r2SCAN meta-GGA gives Zr3Cd (P6_3/mmc) a density of 7.20 g/cm³, a cohesive energy of 4.57 eV/atom and a states at Fermi level of 0.904 per eV per atom.
r2SCAN meta-GGA predicts that Cr3AlB2 (Pmmn) has a net magnetic moment of 0.00 μB/atom.